Calculations on Cd2Zn4SeS5 (space group P1) (+3% uniaxial strain parallel to [001]) with SevenNet-l3i5+D3(BJ) (machine-learned potential) yield a volume per atom of 22.0 Å³/atom.